Calculated properties

With WC, we obtain for K2HfH6 (10-10) (space group P-62m) (10.9 Å thick film) (remark: doubtful: it includes the strain energy of another functional's geometry) a surface energy of 0.40 J/m2.
With PET-OMat-S (machine-learned potential), we obtain for ZrMn6Ge6 (10-11) (space group P6/mmm) (3.8 Å thick film) a surface energy of 1.46 J/m2.
Calculations on LaRhGa (11-20) (space group P6_3/mmc) (8.7 Å thick film) with DFT (r2SCAN) (remark: doubtful: the cells may differ in a second way, such as a distortion that only some of them made, so their differences needn't come from the stated change) yield a surface energy of 1.17 J/m2.
Calculations on Ba2CuZn (10-10) (space group P6_3/mmc) (3.9 Å thick film) with DFT (r2SCAN) yield a surface energy of 0.62 J/m2.
With r2SCAN+SOC, we obtain for Pd2Bi (10-10) (space group P-62m) (6.7 Å thick film) (remark: doubtful: it includes the strain energy of another functional's geometry) a surface energy of 0.85 J/m2.
With DFT (PBEsol), we obtain for the (100) surface of BaRuIrGe2 (space group I-4m2) (17.1 Å film) a surface energy of 1.55 J/m2.
Calculations on the (100) surface of CaHOF (space group Pmn21) (10.6 Å film) with r2SCAN+rVV10 yield a surface energy of 0.96 J/m2.
With DFT (r2SCAN), we obtain for the (100) surface of Ru4NiSi5 (space group C2/m) (5.9 Å film) a surface energy of 1.66 J/m2.